Calculated properties

When P-site O in As1 Ge2 P3 Zn2 (C2) (Wyckoff position 2b at (0, 0.76, 0.5), most favourable chemical potential limit for the defect) is calculated with r²SCAN with HSE06 band edges, the E$_{f}$(q = +1, E$_{F}$ = E$_{VBM}$) is 1.37 eV, the E$_{f}$(q = 0, E$_{F}$ = E$_{VBM}$) is 2.34 eV and the E$_{f}$(q = -1, E$_{F}$ = E$_{VBM}$) is 2.71 eV.
We ran DFT-r2SCAN on the (001) Nb1 Pd3 Zn2 surface (P4/mmm) (top layer half a layer of Pd, then Zn, Pd and Nb) and found that its E$_{vac}$ − E$_{F}$ is 4.1 eV.
We ran r²SCAN with HSE06 band edges on FeSi4P4 (P1) and found that its Fermi-level limit for hole doping measured upward from the top of the valence band is 0.52 eV and its n-type doping limit below the CBM is -0.38 eV.
We ran DFT-r2SCAN on the (31-2) surface of Sc2Zr3C4 (C2/m) (ending in Sc over Zr3C4) and found that its surface formation energy is 1.5 J/m².
When Mg on Ca's site in Ca3(PO4)2 (R-3m) (site 3a at 0 0 0, in the growth that favours it most) is calculated with r²SCAN with HSE06 band edges, the energy of defect formation with the Fermi level at the gap centre is 1.03 eV.
We ran DFT-r2SCAN on the (10$\bar{1}$1) Au2 Ba1 Ca1 In2 surface (P$\bar{3}$m1) (top layer Ca, then Au) and found that its E$_{vac}$ − E$_{F}$ is 2.6 eV.
We ran DFT-r2SCAN on the (0001) ε-Mg$_{23}$Al$_{30}$ surface (top layer 3 Al, then Mg) and found that its E$_{vac}$ − E$_{F}$ is 4.0 eV.
When As-site C in Ag1 As2 Ga3 Se2 (P$\bar{4}$m2) (growth conditions giving the lowest defect formation energy) is calculated with r²SCAN with HSE06 band edges, the energy of defect formation with the Fermi level at the gap centre is 2.03 eV.
We ran r²SCAN with HSE06 band edges on Cl-site S in Ca2 Cl1 O4 V1 (Pbcm) and found that its acceptor level (-1/0) above E$_{v}$ is 2.72 eV and its acceptor level (-1/0) below E$_{c}$ is 2.21 eV.
When a substitutionally disordered alloy of CaSn$_{x}$Zr$_{1-x}$O$_{3}$ (x = 0.5) (Pnma) is calculated with DFT-r2SCAN, the ΔE$_{mix}$ is -3.5 meV per atom, the interaction parameter Ω is -0.069 eV per shared site, the mass per unit volume is 5.07 g cm⁻³ and the excess volume relative to Vegard's law is 0.1 %.
We ran r²SCAN with HSE06 band edges on Zr-site Ni in O8 Si1 Zr3 (I$\bar{4}$2m) (Wyck. 4d, x/a = 0, y/b = 0.5, z/c = 0.25) and found that its emission bandwidth at 300 K for electron capture by a center of charge -1 is 0.62 eV.
When Nb on Si's site in ZnSiAsP (I212121) is calculated with r²SCAN with HSE06 band edges, the number of unpaired electrons in the +1 charge state is 0.00, the number of unpaired electrons in the 0 charge state is 1 and the number of unpaired electrons in the -1 charge state is 2.
We ran r²SCAN with HSE06 band edges on Ti on Ta's site in M'-LuTaO4 (P2/c) and found that its emission bandwidth at 300 K for electron capture by a center of charge 0 is 0.67 eV.
When a H interstitial neighboring Si-site P in β-Si$_{3}$N$_{4}$ is calculated with DFT-HSE06, the complex binding energy (positive means attraction) for P$_\text{Si}^{+1}$ + H$_\text{i}^{+1}$ → (P$_\text{Si}$-H$_\text{i}$)$^{+2}$ is -0.63 eV, the complex binding energy (positive means attraction) for P$_\text{Si}^{+1}$ + H$_\text{i}^{-1}$ → (P$_\text{Si}$-H$_\text{i}$)$^{0}$ is 1.43 eV and the complex binding energy (positive means attraction) for P$_\text{Si}^{-1}$ + H$_\text{i}^{-1}$ → (P$_\text{Si}$-H$_\text{i}$)$^{-2}$ is 0.83 eV.
When In3HfBr7 (Cm) is calculated with r²SCAN+rVV10, the volume per atom is 35 Å3/atom.
When the (101) ordered Ba$_{0.2}$Sr$_{0.8}$O surface (C2/m) (top layer BaSr$_{4}$O$_{5}$, then BaSr$_{4}$O$_{5}$) is calculated with DFT-r2SCAN, the surface relaxation Δz of the outer O atoms (relative to the slab center, outward positive) is -0.11 Å, the surface relaxation Δz of the outer Sr atoms (relative to the slab center, outward positive) is -0.06 Å and the surface relaxation Δz of the outer Ba atoms (relative to the slab center, outward positive) is 0.09 Å.
We ran DFT-r2SCAN on a neutral Si vacancy in Cu1 O7 Si2 Sr2 (P$\bar{4}$2$_{1}$m) (Si-rich growth conditions) and found that its formation energy without structural relaxation is 14.68 eV and its change in total magnetization is 2 μ_B.
We ran r²SCAN+U+rVV10 on a substitutionally disordered alloy of VMo$_{x}$P$_{1-x}$O$_{5}$ (x = 0.5) (P4/n) and found that its volume per atom is 12 Å3/atom.
We ran DFT-r2SCAN on the (101) Au1 Li2 Sn2 surface (I4$_{1}$/amd) (top layer Li, then Au) and found that its E$_{vac}$ − E$_{F}$ is 4.0 eV.
When O-site N neighboring Zn-site Mg in wurtzite ZnO is calculated with DFT-HSE06 (remark: the host may rearrange around Mg_Zn–N_O(+3); the host may rearrange around N_O(+3)), the complex binding energy (positive means attraction) for Fermi energy at the valence band edge is -0.19 eV.
When the (101) As1 Nd1 O1 Zn1 surface (P4/nmm) (top layer Nd, then ZnO) is calculated with DFT-r2SCAN, the surface relaxation Δz of the outer Nd atoms (relative to the slab center, outward positive) is -0.21 Å.
When W-site Nb in N2 O1 Sr1 W1 (P1) (on the 1a site, fractional coordinates 0.64, 0.62, 0.11) is calculated with r²SCAN with HSE06 band edges, the acceptor level (-1/0) above E$_{v}$ is 0.01 eV and the acceptor level (-1/0) below E$_{c}$ is 1.40 eV.
When the (101) alpha-KHF$_{2}$ surface (I4/mcm) (top layer half a layer of K, then F, from the bulk band edges) is calculated with DFT-r2SCAN, the E$_{vac}$ − E$_{CBM}$ is -0.3 eV.
When a Rb vacancy in rock salt RbH (Fm$\bar{3}$m) is calculated with r²SCAN+rVV10 with HSE06 band edges (remark: further charges may be stable), the transition level (-1/+1) above E$_{v}$ is 1.92 eV and the transition level (-1/+1) below E$_{c}$ is 1.98 eV.